Simulation summary

Mg6SeS2Te3 (space group P31m) / DFT-HSE06 / lattice parameter along the a axis: 7.484 angstrom / unit-cell parameter c: 7.023 angstrom / crystal density: 3.274 g/cm^3 / mean NN distance: 2.558 angstrom / shortest bond length from Te to its first coordination sphere: 2.724 angstrom / first-shell Te bond distance (max.): 2.803 angstrom
TiSHI (space group R3m) / SevenNet-l3i5+D3(BJ) (machine-learned potential) / V/N: 17.0 Å^3/atom